crystal, system, functional, remark, "log10 of the rate constant of crossing the barrier in s⁻¹ (from the adsorbed state, 25 °C)", "log10 of the rate constant of crossing the barrier in s⁻¹ (from the adsorbed state, 250 °C)", "log10 of the rate constant of crossing the barrier in s⁻¹ (from the adsorbed state, 600 °C)"
amorphous SiO2 with 1.4 free OH per nm², "etch step (*O)3Si(OH) + H2O(g) + H2O(g) → (*O)2Si(OH)2 + *OH + H2O(g) (H2O breaking the Si-O back bond, with a second H2O as the proton's relay), at the Si that starts bonded to O at 1.62, O at 1.63, O at 1.65 and O at 1.66 Å, whose 1.66 Å bond breaks, 1.45 nm² cell", transition-state theory on r²SCAN+rVV10, "this method missed its lab check on barriers; one patch of a glass that a learned potential made; one site of one small amorphous model; the barrier may be largely the molecule's release from another site; the surface is metastable, as it has a lower form", 5.8, 8.4, 9.8